r²SCAN + harmonic transition-state theory gives P interstitial migration in RuO2 in P42/mnm ((001) in-plane, fastest direction overall, P2 gas at 1 bar, extrapolated from infinite dilution assuming no compound forms) (remark: not checked against measurements; run without spin, though r2SCAN would give the crystal moments; one saddle of the network is mostly a move of host atoms, with an assumed prefactor; a lower path may have been missed; beyond the dilute limit, so only a formal value) a common logarithm of the permeability coefficient in atoms per metre per second at 100 °C of 7.1, a common logarithm of the permeability coefficient in atoms per metre per second at 400 °C of 11.5 and a common logarithm of the permeability coefficient in atoms per metre per second at 800 °C of 13.5.
RPBE + harmonic transition-state theory on rescaled r²SCAN geometries and vibrations predicts that B interstitial migration in WC in P-6m2 (B pushing C off its site, fastest direction lying in (001), partial pressures of B2H6 and H2 both 1 bar, treated as dilute with compound formation neglected) (remark: not checked against measurements; a lower path may have been missed) has a common logarithm of the permeability coefficient in atoms per metre per second at 100 °C of -39.6.
PBEsol + harmonic transition-state theory on rescaled r²SCAN geometries and vibrations predicts that Br interstitial migration in HfN in Fm-3m (resting configuration: Br substitutes for N and expels it, in 1 bar HBr + 1 bar H2, ideal dilute solution without compound formation) (remark: not checked against measurements; the small cell strains the interstitial, raising its energy; the small cell strains the saddle, raising its energy) has a common logarithm of the permeability coefficient in atoms per metre per second at 100 °C of -161.6, a common logarithm of the permeability coefficient in atoms per metre per second at 400 °C of -82.2 and a common logarithm of the permeability coefficient in atoms per metre per second at 800 °C of -45.2.